Computed values

Formula	Case	Method	Remark	Result
ligand dissociation step Mo(acac)2* → Mo(acac)* + acac* over Mo(321)	acac: acetylacetonate	r²SCAN+rVV10//rev-vdW-DF2	this method puts whole depositions too far uphill	ΔE of reaction with adsorbates at infinite separation -0.92 eV
amorphous Al2O3 film surface with an areal OH density of 7.2/nm²	reaction MeSO3H → O3SMe* + H* (by O-H scission; MeSO3H = methanesulfonic acid), cell footprint 1.11 nm²	ωB97M-V//r²SCAN+rVV10	not checked against measurements; one patch of a glass that a learned potential made; the slab has a lower form	E(adsorbed products) − E(separated reactants) -1.65 eV
Si36N22C28H54 model of a-SiCN:H at 39 at% H	reaction Si-C + CH3OH → Si-OCH3 + H-C of one molecule with one Si-C bond, lowest of all such bonds tested	PBE0-D3(BJ) on r²SCAN+rVV10 geometries	the same calculation in r2SCAN+rVV10 missed its lab check on reaction energies; the glass is a bond-switching model	E(product) − E(empty glass) − E(free molecule) -2.13 eV
reaction of adsorbed WCl6 with adsorbed Si to form adsorbed WCl5 and adsorbed SiCl on the Si-terminated (112) surface of WSi2 in the tetragonal structure	-	optB88-vdW//rev-vdW-DF2	this method puts whole depositions too far uphill	ΔE of reaction with adsorbates at infinite separation -0.95 eV
H2(a) → 2 H(a), RhAl(110), Al/Rh termination	-	RPBE//rev-vdW-DF2	not checked against measurements	ΔE of reaction with adsorbates at infinite separation -0.43 eV
bare W(110)	reaction MoCl5 → MoCl4* + Cl* at a full inhibitor layer of pyrrole (bound by pyrrole → C4H4N* + ½ H2; 4.7 per nm²), less one molecule per cell,, 1.48 nm² cell	r²SCAN+rVV10	not checked against measurements	E(adsorbed products) − E(separated reactants) -2.51 eV
fragmentation of the Si(CH3)2(OC(CF3)(CHC(CF3)(O))) adsorbate into surface-bound Si(CH3)(OC(CF3)(CHC(CF3)(O))) and CH3 species on the iridium (111) surface	-	RPBE//rev-vdW-DF2	not checked against measurements	ΔE of reaction with adsorbates at infinite separation -0.27 eV
reaction TiBr* → Ti* + Br* on Si-terminated TiSi(210) (axes b < c < a)	-	rev-vdW-DF2	this method puts whole depositions too far uphill	ΔE of reaction with adsorbates at infinite separation 1.04 eV
CCHCHCCHC* → CCHCHC* + CHC* on Rh(111) precovered with 3.0 I atoms/nm²	1.01 nm² of surface per periodic cell	rev-vdW-DF2	not checked against measurements	ΔE of reaction with adsorbates at infinite separation 0.09 eV
loss of one H atom from adsorbed CH3C(CH)OH to the Cu(111) surface, leaving CH3C(CH)O* and H*	-	r²SCAN+rVV10//rev-vdW-DF2	not checked against measurements	ΔE of reaction with adsorbates at infinite separation -0.33 eV
amorphous SiO2 film surface with an areal OH density of 4.1/nm²	reaction O-H* + Ru(EtCp)(dmpd) → O-Ru(EtCp)* + Hdmpd (Ru(EtCp)(dmpd) = (2,4-dimethylpentadienyl)(ethylcyclopentadienyl)ruthenium) at a full inhibitor layer of bis(dimethylamino)dimethylsilane (bound by SiMe2(NMe2)2 + H* → SiC4H12N* + C2H7N; 2.1 per nm²), less one molecule per cell,, cell footprint 1.45 nm²	ωB97M-V//r²SCAN+rVV10	not checked against measurements; one patch of a glass that a learned potential made; the reference layer relaxed to a lower form; the slab has a lower form	E(adsorbed products) − E(separated reactants) 0.03 eV; reaction energy from the separated reactants to the separated products 0.95 eV
dissociation of adsorbed CH3C(C)CCH3 into adsorbed CH3C(C)CCH2 and adsorbed H on the Ru/Si-terminated (110) surface of CsCl-type RuSi	-	r²SCAN+rVV10//rev-vdW-DF2	not checked against measurements	ΔE of reaction with adsorbates at infinite separation 0.25 eV
Si(100)-(2×1) surface with one NH2 and one H per dimer and all NH2 groups aligned on one side of the row	reaction NH2* + aniline → NHPh* + NH3, cell footprint 1.18 nm²	ωB97M-V//r²SCAN+rVV10	not checked against measurements	E(adsorbed products) − E(separated reactants) -0.67 eV; reaction energy from the separated reactants to the separated products -0.26 eV; desorption energy E_des of the gas-phase product 0.41 eV
loss of one H atom from adsorbed CCHCHC to the Co(0001) surface, leaving CCHCC* and H*	-	RPBE//rev-vdW-DF2	not checked against measurements	ΔE of reaction with adsorbates at infinite separation 0.44 eV
Ta(CH3OH)(CH3O)(NH)* → Ta(CH3O)(NH)* + CH3OH* on TaN(10-11) (ε phase, N-term.)	-	optB88-vdW//rev-vdW-DF2	this method puts whole depositions too far uphill	ΔE of reaction with adsorbates at infinite separation -0.35 eV
fragmentation of surface-bound Mo(HCl)(NH)Cl into surface-bound Mo(NH)Cl and HCl on the (001) face of beta-Mo2N terminated by molybdenum and nitrogen	-	optB88-vdW//rev-vdW-DF2	this method puts whole depositions too far uphill	ΔE of reaction with adsorbates at infinite separation -0.09 eV